Computed values

Mg6PtZn5 (#10) by r²SCAN -> platinum 5d occupation number per atom 9.5, centre of gravity of the occupied Pt 5d states with respect to the Fermi energy -3.50 eV, zinc 3d occupation number per atom 10, centre of gravity of the occupied Zn 3d states with respect to the Fermi energy -7.72 eV
Y3Au2Si4 (#12) by r²SCAN -> plasma frequency ωp 3.40 eV, square root of the mean-square Fermi velocity 4.89 ×10⁵ m/s, resistivity–mean free path product (ρλ) 22.7 ×10⁻¹⁶ Ω m², smallest intraband plasma frequency 2.98 eV, maximum plasma frequency 3.93 eV, resistivity–mean free path product along the best axis 18.4 ×10⁻¹⁶ Ω m²